Computed values

| Crystal | Case | Method | Remark | Shift of the onset of the O K-edge absorption (relative to the same atom without the defect) [eV] | Shift of the centroid of the O K-edge absorption (relative to the same atom without the defect) [eV] |
|---|---|---|---|---|---|
| low-density a-InGaZnO₄ model with ρ = 4.75 g·cm⁻³ | O atom (of a hydroxyl; neighbours Ga at 1.92 Å (which has 4 O), In at 2.15 Å (5 O); H at 0.973 Å; 0.97 Å from the defect) at interstitial H (charge +1; as a hydroxyl; nearest metals Ga at 2.6 Å, In at 2.8 Å, Ga at 2.9 Å, Zn at 3.0 Å and Zn at 3.4 Å) | LAK with a full core hole on r2SCAN geometries | such values missed their lab check; a learned potential made the glass | 2.53 | 0.90 |